Compound, Symmetry, Method, Volume [Å3/atom]
GaTeI, P-1, r²SCAN+D3(BJ), 35.5
Al2CS, "I-42d, No. 122", PET-OMat-S+D3(BJ) (machine-learned potential), 15.1